orthorhombic NbTiB₂ [Amm2], neutral native B interstitial, supercell size: 28 atoms, reference: pure elements by r2SCAN meta-GGA => defect formation energy 2.2 eV
orthorhombic AlGa₃As₂Sb₂ [Pmm2], neutral antisite As on the Ga sublattice (site 3 of 3), supercell size: 32 atoms, reference: pure elements by SevenNet-l3i5 (machine-learned potential) => defect formation energy 1.1 eV
trigonal AlBNP [P3m1], neutral antisite B on the P sublattice, supercell size: 36 atoms, reference: pure elements by PBE+D3(BJ) => defect formation energy 2.3 eV
rhombohedral Ge₃Si₃N₈ [R3], neutral Ge vacancy, supercell size: 28 atoms, reference: pure elements by DFT (PBE) => defect formation energy 7.8 eV
Cd3ZnS2Se2 [P3m1], neutral Se vacancy (next to 4 Cd), 32-atom cell, from the pure elements by r2SCAN meta-GGA => defect formation energy 2.8 eV
TiNbRu4Al2 [R-3m], neutral Ru-on-Ti antisite, 32-atom cell, from the pure elements by r2SCAN meta-GGA => defect formation energy 2.7 eV
Sb₄SSe₂Te₃, neutral antisite Te on the Se sublattice (6-fold site) in a sheet, supercell size: 20 atoms, reference: pure elements by PET-OMat-S+D3(BJ) (machine-learned potential) => defect formation energy 0.4 eV
hexagonal ZrHfN₂ [P6̄m2], neutral interstitial H atom, supercell size: 36 atoms, reference: pure elements by DFT (PBEsol) => defect formation energy 0.6 eV
monoclinic TiHfO₄ [P2₁], neutral O vacancy (site 4 of 4), supercell size: 24 atoms, reference: pure elements by r2SCAN meta-GGA (remark: doubtful: it includes the strain energy of another functional's geometry) => defect formation energy 5.5 eV
laitakarite (Bi₄Se₃), neutral Bi vacancy (next to 3 Bi and 3 Se), biaxially strained by +0.8% in the (0001) plane, supercell of 28 atoms, bismuth-rich by PET-MAD-S 1.6+D3(BJ) (machine-learned potential) => defect formation energy 1.5 eV
monoclinic TiSi₃O₈ [P2/m], neutral Ti vacancy, supercell size: 48 atoms, reference: pure elements by DFT (PBEsol) => defect formation energy 13.5 eV
orthorhombic Al₂Ru [Fddd], neutral antisite Al on the Ru sublattice, Ru-rich environment, 24 atoms per supercell by SCAN (remark: doubtful: it includes the strain energy of another functional's geometry) => defect formation energy 5.6 eV
PtSnTeSSe₂, neutral antisite Sn on the Te sublattice in a sheet, supercell size: 36 atoms, reference: pure elements by DFT (PBEsol) => defect formation energy 0.9 eV
orthorhombic Zn₂MgCdSe₂Te₂ [Cmm2], neutral Zn vacancy, supercell size: 32 atoms, reference: pure elements by DFT (PBE) (remark: doubtful) => defect formation energy 2.6 eV
orthorhombic Al₃Ag [Cmmm], neutral Al vacancy (next to 2 Ag and 10 Al), Ag-rich environment, 32 atoms per supercell by PET-MAD-S 1.6 (machine-learned potential) => defect formation energy 0.7 eV
trigonal Zn₂MgO₃ [P3m1], neutral O vacancy (site 1 of 6), supercell size: 36 atoms, reference: pure elements by SevenNet-0 (machine-learned potential) => defect formation energy 6.1 eV